DFT results

| Compound | Symmetry | System | Functional | Surface energy [J/m2] |
|---|---|---|---|---|
| FeAl | P4/mmm | (101) surface | r2SCAN | 1.65 |
| (012)-oriented CaCu2V2O8 surface | P2_1/c | - | r2SCAN | 0.57 |
| Au2InAl | P21/m | (001) surface | r2SCAN | 0.65 |
| CaRhGe3 | I4mm | (101) surface | r2SCAN | 0.97 |